{"compound": "MoP", "space_group": "No. 156", "system": "Cd-for-Mo substitution, on 1 of 18 sublattice sites", "method": "r2SCAN", "D(E) averaged from about 0.4 eV below to about 0.4 eV above E_F [states/eV per atom]": 0.367}
{"compound": "NiIn₅", "space_group": "No. 140", "system": "neutral missing In atom (10-fold site), 24-atom simulation cell", "method": "OFR2", "remark": "doubtful", "D(E) averaged from about 0.4 eV below to about 0.4 eV above E_F [states/eV per atom]": 0.458}
{"compound": "alpha-Sn", "space_group": "Fd-3m", "method": "PBEsol", "D(E) averaged from about 0.4 eV below to about 0.4 eV above E_F [states/eV per atom]": 0.096}
{"compound": "CaLa₃Se₄", "space_group": "No. 221", "system": "neutral La-on-Ca antisite defect, 32-atom simulation cell", "method": "BEEF-vdW", "D(E) averaged from about 0.4 eV below to about 0.4 eV above E_F [states/eV per atom]": 0.656}
{"compound": "Ba₂Pd₄AuSn₃", "space_group": "No. 115", "method": "r2SCAN", "D(E) averaged from about 0.4 eV below to about 0.4 eV above E_F [states/eV per atom]": 0.510}
{"compound": "Ca₅Ga₂Al", "space_group": "No. 69", "method": "r2SCAN-L", "D(E) averaged from about 0.4 eV below to about 0.4 eV above E_F [states/eV per atom]": 0.798}
{"compound": "MgZrSb₂", "space_group": "No. 164", "system": "Ag-for-Mg substitution, on 1 of 9 sublattice sites", "method": "PBEsol", "D(E) averaged from about 0.4 eV below to about 0.4 eV above E_F [states/eV per atom]": 0.357}
{"compound": "AuCu6Ga", "space_group": "P-6m2", "system": "neutral Cu vacancy (site 1 of 2), 24-atom cell", "method": "r2SCAN", "D(E) averaged from about 0.4 eV below to about 0.4 eV above E_F [states/eV per atom]": 0.281}